RbAgNiF6 [No. 149] by r²SCAN+U shifted to the HSE06 gap => n(0) 1.67, high-frequency dielectric constant 2.80, index of refraction n for 589 nm light 1.84, birefringence in the long-wavelength limit 0.160, birefringence at 589 nm 0.308, direct absorption onset at α = 1 μm⁻¹ 2.47 eV
BaLaCuSeS2 [No. 63] by r²SCAN+rVV10 shifted to the HSE06 gap => n(0) 2.43, high-frequency dielectric constant 5.91, index of refraction n for 589 nm light 2.60, birefringence in the long-wavelength limit 0.100, birefringence at 589 nm 0.114, direct absorption onset at α = 1 μm⁻¹ 2.61 eV
Mg3NpO6 [R-3] by r²SCAN shifted to the HSE06 gap => n(0) 1.92, high-frequency dielectric constant 3.69, index of refraction n for 589 nm light 1.96, birefringence in the long-wavelength limit 0.007, birefringence at 589 nm 0.008, Abbe no. 33
Co2ThPaO8 [I-4m2] by r²SCAN+U shifted to the HSE06 gap => n(0) 2.31, high-frequency dielectric constant 5.36, index of refraction n for 589 nm light 2.57, birefringence in the long-wavelength limit 0.219, birefringence at 589 nm 0.298, direct absorption onset at α = 1 μm⁻¹ 2.27 eV